{"formula": "PbSbNO2", "sg": "Ima2", "xc": "MACE-MPA-0+D3(BJ) (machine-learned potential)", "E_form [eV atom⁻¹]": -0.7}
{"formula": "KLiHgF6", "sg": "P312, No. 149", "xc": "TPSS", "remark": "doubtful: it includes the strain energy of another functional's geometry", "E_form [eV atom⁻¹]": -1.7}
{"formula": "Ba3SrHf2S8", "sg": "C2", "xc": "DFT (r2SCAN)", "ε(0)": 10}
{"formula": "Ca2Sb2O7", "sg": "P-1, No. 2", "xc": "hybrid DFT (HSE06)", "calculated bandgap energy [eV]": 4.0, "experiment": "Ca2Sb2O7 (Imma): band gap 4.02 eV"}
{"formula": "AgHg2InSeS3", "sg": "Cm, No. 8", "xc": "HISS+SOC", "calculated bandgap energy [eV]": 1.1}
{"formula": "InGa3P2Sb2", "sg": "R3m", "case": "+4.5% shear strain between [11-20] and [1-100]", "xc": "DFT (r2SCAN)", "remark": "without LO-TO splitting", "highest-frequency Γ mode without LO–TO splitting [cm^-1]": 356}
{"formula": "ordered Sr0.5Ca0.5F2", "sg": "Cmmm, No. 65", "xc": "GW (G0W0 from r2SCAN)", "calculated minimum vertical band gap [eV]": 10.32}
{"formula": "ordered Rb0.5K0.5CdAs", "sg": "P4mm, No. 99", "xc": "WC", "calculated bandgap energy [eV]": 0.2}
{"formula": "BaAlAuGa2", "sg": "Imm2, No. 44", "xc": "PET-OMat-S (machine-learned potential)", "volume per atom [Å3/atom]": 23}
{"formula": "AgCuAl2O4", "sg": "P-6m2, No. 187", "xc": "hybrid DFT (HSE06)", "calculated bandgap energy [eV]": 2.5}
{"formula": "Ti2AlSb3", "sg": "P-4m2, No. 115", "xc": "DFT (PBEsol)", "volume per atom [Å3/atom]": 20}
{"formula": "HfZrAuZn", "sg": "P4mm, No. 99", "xc": "optB88-vdW", "volume per atom [Å3/atom]": 19}